Calculated properties

PbSnO3/BaZr0.25Ti0.75O3 on BaZr0.25Ti0.75O3(001) was studied in a dielectric-dependent hybrid+SOC, where its ΔE_v (PbSnO3 relative to BaZr0.25Ti0.75O3) equals 0.456 eV, its computed band gap E_g of PbSnO3 equals 3.012 eV and its computed band gap E_g of BaZr0.25Ti0.75O3 equals 3.402 eV.

Within r2SCAN+rVV10, the cubic MgSe (100)/cubic PbS (100) interface is found to have an interfacial work of separation of 0.40 J m⁻², a shortest interfacial contact distance of 2.60 Å and an interface dipole of 0.42 eV.

Within r2SCAN+rVV10, the cubic RuAl (110)/tetragonal CdSnP2 (110) interface (remark: this method failed a lab check: work of separation) is found to have an interfacial work of separation of 2.63 J m⁻².

the NaTaxNb1−xO3 (x = 0.25)/SrZrxTi1−xO3 (x = 0.25) heterojunction, coherently strained to (001)-oriented NaTa0.25Nb0.75O3 was studied in a dielectric-dependent hybrid+SOC (remark: this method failed a lab check: barrier for electrons), where its ΔE_c (SrZr0.25Ti0.75O3 relative to NaTa0.25Nb0.75O3) equals 0.338 eV.